{"compound": "amorphous InGaZnO4 (cooled at 3 K/ps)", "system": "hydroxyl's O at interstitial H (charge +1)", "method": "r2SCAN with half a core hole", "remark": "such values missed their lab check; a learned potential made the glass; most sites include a lasting rearrangement of the glass", "O K-edge absorption centroid (528–548 eV, 1 eV broadening, calibrated to the measured ZnO peak, maximum over 15 sites) [eV]": 540.40, "1-standard-deviation spread in the center of gravity of the O K-edge absorption spectrum over 15 sites [eV]": 0.25, "average defect-induced shift in the oxygen K-edge absorption onset over 15 sites, each referenced to the same atom without the defect [eV]": 1.88, "shift in the O K-edge onset energy relative to the same atom in the defect-free structure, lowest value among 15 sites [eV]": 1.46, "O K-edge absorption onset shift relative to the same atom without the defect, maximum over 15 sites [eV]": 2.48, "site-to-site variation in the shift of the oxygen K-edge onset (1σ, 15 sites) [eV]": 0.36}
{"compound": "clean GaAs(110)", "system": "reaction Sb (adatom) + As (top layer) → Sb (top layer) + As (adatom) (an adatom's exchange into the top layer), 1.35 nm² cell", "method": "HSE06-D3(BJ)//r2SCAN+rVV10", "remark": "not checked against measurements", "reaction energy [eV]": 0.52}
{"compound": "bis(1-dimethylamino-2-methyl-2-propoxo)germanium adsorbed on bare Cu(111)", "system": "coverage 0.67 per nm², intact", "method": "rev-vdW-DF2", "remark": "the same calculation in r2SCAN+rVV10 missed its lab check", "adsorption energy (negative if bound) [eV]": -1.71}
{"compound": "amorphous In-Ga oxide (In:Ga = 3:1)", "system": "O atom (neighbours Ga at 1.83 Å (which has 4 O), In at 2.09 Å (5 O), In at 2.15 Å (5 O); 3.02 Å from the defect) at an O vacancy (charge 0; the missing O was bonded to 3 In and 1 Ga; nearest metals Ga at 1.5 Å, In at 1.8 Å, In at 2.4 Å, In at 3.3 Å and Ga at 3.3 Å)", "method": "LAK on r2SCAN geometries", "remark": "such values missed their lab check; a learned potential made the glass", "¹⁷O QCC (C_Q) [MHz]": 4.50, "quadrupolar asymmetry": 0.32}
{"compound": "Hf(OEt)4 adsorbed on amorphous SiO2 with 4.1 F per nm²", "system": "coverage 0.69 per nm², intact", "method": "RPBE-D3//r2SCAN+rVV10", "remark": "not checked against measurements; one small patch, and a learned potential made the glass; counts from the monomer, though the vapour can be largely dimers; the surface is metastable, as it has a lower form", "adsorption energy (negative if bound) [eV]": -0.86}
{"compound": "amorphous Al2O3 between TiN(001) electrodes", "system": "model's 8 O atoms bonded to two Al and one Ti in the amorphous Al2O3 in a stack", "method": "PBEsol on r2SCAN geometries", "remark": "atoms' shifts narrowly missed their lab check; one small model of the interface; the stack has a lower, rebuilt form; the shift's zero is unsure by a few tenths of an eV", "average initial-state O 1s core-level shift relative to the mean line in amorphous Al2O3 3 to 5.5 Å from the metal [eV]": -0.67, "lowest O 1s binding energy shift in the initial-state approximation, relative to the average binding energy in amorphous Al2O3 at 3–5.5 Å from the metal [eV]": -0.96, "maximum O 1s initial-state CLS with respect to the average line position 3–5.5 Å from the metal in a-Al2O3 [eV]": -0.14}
{"compound": "gas-phase reaction InCl2(O2CH) → InHCl2 + CO2", "method": "transition-state theory on ωB97M(2)//PBE0-D3(BJ)", "remark": "not checked against measurements", "log10 of the HPL rate constant k∞ in s⁻¹ at 200 °C": -4.7, "log10 of the HPL rate constant k∞ in s⁻¹ at 300 °C": -1.5, "log10 of the HPL rate constant k∞ in s⁻¹ at 400 °C": 0.8}
{"compound": "breaking of the Si–C bond in Si(CH2SiH3)F2-CH2SiH3 (model cluster for SiC or SiCO) by aqueous HF", "system": "with 3 extra explicit water molecules and 1 M etchant, via an associative route", "method": "ωB97M-V/SMD//B3LYP-D4", "remark": "this method missed its lab check", "Gibbs free energy of activation ΔG‡ at 25 °C for the greatest climb from the reactants or any previously reached minimum [kJ/mol]": 156.7, "log10 of the Eyring rate constant per bond (s⁻¹) at 25 °C and 1 M etchant": -14.7, "base-10 logarithm of the second-order rate constant per bond in L/(mol·s) from the Eyring equation at 25 °C and infinite dilution": -14.7}
{"compound": "wurtzite gallium mononitride", "space_group": "No. 186", "system": "defect pair of a Sn atom occupying a Ga lattice site and a F atom occupying a N lattice site, charge +1, atom: F with 3 Ga at 2.01 to 2.08 Å and 2 N at 2.56 Å, part of the defect", "method": "HSE06 ΔSCF on r2SCAN geometries", "remark": "such values missed their lab check, which had only other elements", "F 1s BE shift referenced to the fluorine-on-nitrogen defect with charge +2 [eV]": -1.39}
{"compound": "CH3N(CH2)NH2* → CH3NCH2* + NH2* on Mo(110)", "method": "rev-vdW-DF2", "TS bond distance of the cleaving N–N bond [angstrom]": 1.81, "modulus of the imaginary harmonic frequency of the transition structure on a rigid slab [1/cm]": 559, "Q_ads^TS (Bader, net) [e]": -0.67, "ZPVE correction to the forward barrier height [eV]": -0.10}
{"compound": "Tl2Sr", "space_group": "No. 194", "system": "geometry optimized at the r²SCAN level", "method": "r2SCAN + SOC", "(ρ₀λ)_a, constant mean free path [×10⁻¹⁶ Ω m²]": 55.5, "ρ₀λ product along c (constant mean free path approximation) [×10⁻¹⁶ Ω m²]": 60.1, "resistivity times electron mean free path (same λ for all states, from the directional mean of the conductivity) [×10⁻¹⁶ Ω m²]": 57.0}
{"compound": "gas-phase formation of IrCl(CO)3 and Al(CH2CHCH2)Cl2 from Ir(CH2CHCH2)(CO)3 and AlCl3 via ligand exchange", "method": "PW6B95-D3(BJ)//ωB97X-D3(BJ)", "remark": "not checked against measurements", "ΔH of reaction at 298 K [kJ/mol]": 68.9}
{"compound": "Mo(C6H6)2 adsorbed on hydroxylated m-ZrO2(-111), 4.5 bridging OH nm⁻²", "system": "associative (non-dissociative) adsorption at 0.75 nm⁻²", "method": "r2SCAN+rVV10", "remark": "not checked against measurements", "adsorption energy (negative if bound) [eV]": -0.93}
{"compound": "amorphous In-Ga-Zn oxide (In:Ga:Zn = 2:3:1)", "system": "O atom (bonded to 3 In and 1 Zn at 2.01 to 2.27 Å), defect-free, quenched sample 1", "method": "DFT (r2SCAN)", "remark": "such values missed their lab check; a learned potential made the glass", "¹⁷O QCC (C_Q) [MHz]": -1.77, "quadrupolar asymmetry": 0.46}
{"compound": "originally bare rutile-type TiO2(110) slab with 5.2 O nm⁻² removed and 2 Br added in place of each", "system": "in-plane supercell area: 1.15 nm2", "method": "HSE06//r2SCAN+rVV10", "remark": "a rebuilt layer, which a real surface needn't reach; sensitive to the slab's thickness", "E_VBM − E_vac for the upper half of the slab [eV]": -7.88, "lowest unoccupied state in the upper half of the slab, referenced to the vacuum level [eV]": -5.45}
{"compound": "hydrogen-passivated Si0.5Ge0.5(100)-(2×1) surface with a single H on every dimer atom", "system": "HfCl4 adsorbed, A = 1.22 nm², P = 10 Pa", "method": "transition-state theory on optB88-vdW//r2SCAN+rVV10", "remark": "not checked against measurements; one random arrangement of the alloy", "common logarithm of the fraction of sites occupied by the intact molecule at equilibrium at 250 °C, disregarding reactions": -7.3}
{"compound": "nitrided SiO2 on the polar faces of 4H-SiC", "system": "mean line of the regular Si atoms inside the amorphous SiO2 in a stack", "method": "PBEsol ΔSCF on HSE06 geometries", "remark": "one small model of the interface; the frozen core made Si's shifts 12% too large in test molecules; includes this model's interface dipole", "Si 2p core-electron binding energy shift (ΔCEBE), with the 4H-SiC interior average set to zero [eV]": 2.51}
{"compound": "gaseous OsOF4⁻", "system": "doublet, anion of: tetrafluorooxoosmium", "method": "B2GP-PLYP-D3(BJ)//ωB97X-D3(BJ)", "quartet-state electronic energy with respect to the doublet state [eV]": 0.18}
{"compound": "O vacancy with 2 added H atoms near the amorphous Al2O3/amorphous In3GaZn2O8 interface", "system": "0.4 Å from interface 1 on the amorphous Al2O3 side", "method": "hybrid DFT (HSE06)", "remark": "one site in one model; a metastable level; the passivant doesn't stay bonded at the defect; this method missed its lab check", "+3/+2 CTL referenced to the VBM of amorphous In3GaZn2O8 [eV]": 0.61}
{"compound": "TlS (thallium monosulfide)", "space_group": "No. 166", "method": "RPBE + Boltzmann transport with electron-phonon scattering", "remark": "the same calculation in r2SCAN missed its lab check on Hall coefficients for a constant mean free path; without dispersion, so weakly bound layers or chains may lie too far apart; it has a gap, or nearly one, in some functional, so may be no metal; so anisotropic that a polycrystal's value can lie far from the mean; may not be converged", "ordinary RH at 295 K (H ∥ a, low-field limit, negative if electron-like) [×10⁻¹⁰ m³/C]": -718, "ordinary part of the weak-field Hall coefficient at 295 K for H//c (RH < 0 if electron-like) [×10⁻¹⁰ m³/C]": -1010, "ordinary Hall effect (OHE) coefficient averaged over orientations at 295 K (weak field, negative for electrons) [×10⁻¹⁰ m³/C]": -814, "μ_Hall (295 K, e-ph scattering only, from direction-averaged quantities) [cm2/V·s]": 180}
{"compound": "elementary step AlH(CH3)2Cl* + * → Al(CH3)2Cl* + H* on Al3Ti(110) with Al termination", "method": "optB88-vdW//rev-vdW-DF2", "remark": "this method puts whole depositions too far uphill; an adsorbate has partly split", "reaction energy for separately adsorbed reactants and products [eV]": 0.19}
{"compound": "splitting of surface-bound SiO into adsorbed oxygen and silicon atoms on Al-terminated Al3Ta(110)", "method": "harmonic transition-state theory on rev-vdW-DF2", "remark": "this method missed its lab check on barriers", "200 °C forward rate constant, log10(k/s⁻¹)": 11.9, "300 °C forward rate constant, log10(k/s⁻¹)": 12.0, "400 °C forward rate constant, log10(k/s⁻¹)": 12.1, "base-10 logarithm of the per-site reverse rate constant in s⁻¹ at 300 °C and unit coverages": 9.3, "log10 of the reactive sticking coefficient at 300 °C": 0.0}
{"compound": "Ir (iridium)", "space_group": "No. 225", "system": "interstitial O, O at its preferred site, with 4 Ir in its coordination shell", "method": "DFT (r2SCAN)", "lowest of the three local vibrational mode energies of O (host atoms fixed) [meV]": 84, "ħω_2 of O in the frozen host (ω1 ≤ ω2 ≤ ω3) [meV]": 84, "highest O vibrational frequency ħω in the rigid-lattice approximation [meV]": 84}
{"compound": "single gas-phase pair of neutral Mg and Bi atoms", "system": "lowest-energy electronic solution found", "method": "scalar-relativistic r2SCAN", "energy of the next electron configuration found above the lowest at 1.3 Å separation [eV]": 0.21, "energy of the next electron configuration found above the lowest at 1.4 Å separation [eV]": 0.04, "energy of the next electron configuration found above the lowest at 1.5 Å separation [eV]": 0.15, "energy of the next electron configuration found above the lowest at 1.6 Å separation [eV]": 0.37, "energy of the next electron configuration found above the lowest at 1.8 Å separation [eV]": 0.87, "energy of the next electron configuration found above the lowest at 2.2 Å separation [eV]": 0.60}